DFT results

OFR2 predicts that P substituting for Zn in ZnTe [F-43m] (1 in 16) has a net spin magnetization integrated over the cell of 1 Bohr magnetons and a maximum site-projected spin moment of 0.244 Bohr magnetons.
SevenNet-l3i5 (machine-learned potential) gives EuCoRuSi2 [I-4m2, #119] a V/N of 16.6 Å³ per atom.
SevenNet-l3i5 (machine-learned potential) gives CoCu [R-3m, #166] a ΔH_f of 0.02 eV atom⁻¹.
TM gives the (100) surface plane of RhAs [Pnma, #62] (11.2-Å-thick slab) a D(E) averaged from about 0.2 eV below to about 0.2 eV above E_F of 0.631 states/eV per atom.
LDA predicts that half-Heusler MnAuSb has a magnetization M of 1.50 μ_B/atom.
r2SCAN+rVV10 predicts that the (110) surface plane of TiV5 [C2/m, #12] (14.5-Å-thick slab) has a calculated E_gap of 0.00 eV.
r²SCAN gives the (110) surface plane of MoP [I41md, #109] (7.9-Å-thick slab) an E_vac − E_F of 4.41 eV.
HSE06 gives the (100) surface plane of SrTe3 [P-421m, #113] (11.6-Å-thick slab) a calculated minimum direct band gap of 1.505 eV.
GGA-PBEsol predicts that an O substitutional on N in antiperovskite Sc3InN (1-in-8 replacement) has a D(E) averaged from about 0.4 eV below to about 0.4 eV above E_F of 0.492 states/eV per atom.
SevenNet-l3i5+D3(BJ) (machine-learned potential) predicts that a neutral Al vacancy (site 1 of 2) in Ga2AlAs3 [R3, #146] (relative to the pure elements, supercell of 48 atoms) has an E_f of 2.41 eV.
GGA-PBEsol gives Li substituting for Pd (13-fold site) in Pd3Ge [I4/mcm] (1 in 24) a substitution energy E_sub of -0.28 eV.
MACE-MPA-0 (machine-learned potential) predicts that the (110) surface plane of HfZrRuRh [F-43m, #216] (6.9-Å-thick slab) has a surface energy of 1.65 J m⁻².